Task: estimate the HSE result for ZrMnZn4 (space group #216).
Answer: calculated E_g 0.0 eV

Q: What does PET-OMat-S (machine-learned potential) give for sulfur-site phosphorus in FeSeS (space group #14) (substitution level 1/8)?
A: The substitutional energy is 0.1 eV.

Task: estimate the r²SCAN result for a neutral platinum vacancy in ScHfPtPd (space group #216) (simulation box of 32 atoms).
Answer: electronic density of states near the Fermi level (within about 0.4 eV) 0.789 states/eV per atom

Q: What does PBEsol+DMFT give for Re4FeSi3 (space group #140)?
A: The largest local d moment surviving at long times in the paramagnet is 0.893 μB, the instantaneous d-shell moment (maximum over sites) is 1.952 μB and the effective mass enhancement is 1.728.

Task: estimate the r²SCAN+SOC result for ScTiIr(10-10) (space group #189) (9.4 Å slab).
Answer: surface energy 2.2 J m⁻²

Q: What does LDA give for a neutral mercury vacancy (site 1 of 2) in Cd2HgSeTe2 (space group #156) (simulation box of 36 atoms) (remark: doubtful)?
A: The total spin magnetic moment of the cell is 0.001 μB.

Q: What does r²SCAN give for gold-site silver in AuCu2 (space group #194) (dopant: Ag, 8.33%)?
A: The unit cell dimension a is 4.883 Å, the cell length c is 7.808 Å, the avg. dopant–NN distance (16 neighbors) is 2.869 Å and the ΔV/V (per-atom volumes) is 0.026 %.

Q: What does r²SCAN give for the (11-20) surface of Be2Zn3Se5 (space group R3m) (5.8 Å film)?
A: The calculated E_g is 2.4 eV.

Task: estimate the r²SCAN result for titanium-site tantalum (site 1 of 2) in Ti3GeO8 (space group #115) (substitution level 1/12) (remark: doubtful: the moment doesn't fit the electron count, so bands are partly filled on this k-mesh).
Answer: total spin magnetic moment of the cell 0.555 μB and largest local magnetic moment (spin contribution) 0.070 μB

Task: estimate the r²SCAN+SOC result for LaYInGa(110) (space group #216) (10.5 Å slab).
Answer: electronic density of states near the Fermi level (within about 0.2 eV) 0.695 states/eV per atom

Task: estimate the r²SCAN result for tellurium-site selenium (next to 3 Ca and 3 La) in CaLa3Te4 (space group #194) (dopant: Se, 12.5%).
Answer: electronic density of states near the Fermi level (within about 0.4 eV) 0.566 states/eV per atom

Task: estimate the GGA-PBEsol result for the (100) surface of TiVAl2 (space group I4/mmm) (9.6 Å film).
Answer: surface energy 1.9 J m⁻²

Q: What does r²SCAN give for Pb2Zr3O8 (space group #12)?
A: The Debye temperature from elastic constants is 301.6 K.

Task: estimate the r²SCAN+SOC result for tin-site antimony in Ba5In2Sn (space group #69) (substitution level 1/4) (remark: doubtful: it includes the strain energy of another functional's geometry).
Answer: substitutional energy -1.2 eV

Q: What does HSE give for a neutral lanthanum vacancy in LaPd2O4 (space group #88) (simulation box of 28 atoms)?
A: The electronic density of states near the Fermi level (within about 0.4 eV) is 0.410 states/eV per atom.

Q: What does GGA-PBEsol give for a neutral nitrogen vacancy (next to 4 Al) in ordered Ga0.5Al1.5NAs (space group #6) (simulation box of 32 atoms)?
A: The electronic density of states near the Fermi level (within about 0.4 eV) is 0.120 states/eV per atom.

As measured, undoped MgTiO3 (geikielite, R-3) has a band gap of 3.7 eV.
Q: What does HSE give for titanium-site manganese in geikielite (magnesium metatitanate) (space group #148) (substitution level 1/14)?
A: The calculated widest band gap in the vicinity of the Fermi level is 4.366 eV, the calculated HOMO-LUMO gap is 4.366 eV, the total spin magnetic moment of the cell is 3 μB and the largest local magnetic moment (spin contribution) is 2.740 μB.

Q: What does r²SCAN+D3(BJ)-ATM give for ordered Mg0.2Zn0.8Sc(110) (space group #123) (9.3 Å slab)?
A: The electronic density of states near the Fermi level (within about 0.2 eV) is 1.155 states/eV per atom.

Q: What does r²SCAN give for a neutral copper vacancy (next to 4 Cu and 8 Pt) in Pt2Cu (space group #2) (simulation box of 36 atoms)?
A: The average outward displacement of the defect's nearest neighbors is -0.018 Å and the largest displacement magnitude among host-lattice atoms is 0.036 Å.

Q: What does HSE give for ordered Sr0.5Ca0.5Ga(010) (space group #38) (8.2 Å slab) (remark: doubtful: it includes the strain energy of another functional's geometry)?
A: The surface energy is 0.7 J m⁻².

Q: What does PET-OMat-S (machine-learned potential) give for Ti3Co2Au3 (space group #189)?
A: The G_VRH is 59.13 GPa, the Hill-averaged Young's modulus is 157.4 GPa, the elastic stiffness coefficient c11 is 263.9 GPa, the elastic stiffness coefficient c12 is 127.1 GPa, the elastic stiffness coefficient c13 is 108.3 GPa and the elastic stiffness coefficient c33 is 202.8 GPa.

Q: What does WC give for bromine-site sulfur (site 1 of 2) in CsYIn2Br6 (space group #146) (substitution level 1/18)?
A: The calculated widest band gap in the vicinity of the Fermi level is 1.782 eV and the calculated HOMO-LUMO gap is 0.109 eV.

Task: estimate the r²SCAN result for Hf2ZrNbN4(100) (space group #119) (6.7 Å slab).
Answer: electronic density of states near the Fermi level (within about 0.2 eV) 0.429 states/eV per atom

Q: What does GGA-PBEsol give for Sc3IrGa5 (space group P-62m)?
A: The formation energy is -0.8 eV per atom.

Task: estimate the GGA-PBEsol result for Ti2Zn5Si(100) (space group #55) (10.9 Å slab).
Answer: workfunction 3.6 eV

Task: estimate the HSE06+D3 result for V2CdBr6 (space group #12) (remark: not the ground state).
Answer: magnetization M 0.7 Bohr magnetons per atom

Q: What does MACE-MPA-0 (machine-learned potential) give for CaPb3Ag4Bi4 (space group #8)?
A: The K_0 is 38 GPa.

Task: estimate the r²SCAN result for a neutral cadmium vacancy (site 4 of 4) in ordered Cd0.5Hg0.125Zn0.375Se (space group #156) (simulation box of 48 atoms) (remark: doubtful).
Answer: total spin magnetic moment of the cell 0.222 μB and largest local magnetic moment (spin contribution) 0.051 μB

Q: What does r²SCAN+D3(BJ)-ATM+SOC give for P substituting for Se (site 9 of 10) in TaTi2Sn2Se10 (space group P3m1) (1 in 30)?
A: The electronic density of states near the Fermi level (within about 0.4 eV) is 0.352 states/eV per atom.

Q: What does WC give for Nb4NiPdS8 (space group #2) (remark: doubtful: it includes the strain energy of another functional's geometry)?
A: The enthalpy of mixing ΔH_mix from the C2/m end members Nb2PdS4 and Nb2NiS4 is 8.607 meV/atom.

Q: What does GGA-PBEsol give for a neutral lanthanum vacancy in LaNi4Au (space group #187) (simulation box of 36 atoms)?
A: The electron spin polarization in an energy window around E_F is -31.21 %, the total spin magnetic moment of the cell is 7.036 μB and the largest local magnetic moment (spin contribution) is 0.398 μB.

Q: What does r²SCAN give for ordered Hf0.5Zr0.5Ga(100) (space group #119) (9.6 Å slab)?
A: The surface energy is 2.2 J m⁻².